Computed values

C dangling bond (backed by three Si, a C adatom over a second-layer C) near the interface of SiO2 on the polar faces of 4H-SiC (model 2), 0.4 Å into the amorphous SiO2 from interface 1, the Si face (0001) of 4H-SiC against SiO2 by HSE06 (remark: one site in one model; one charge is only metastable; this method missed its lab check) → Franck–Condon level for -1 → 0 above the valence band top of 4H-SiC 2.57 eV, relaxation energy after the vertical transition from charge -1 to 0 0.80 eV, offset ΔQ of the potential energy minima in the configuration coordinate diagram, 0/-1 1.3 amu^½ Å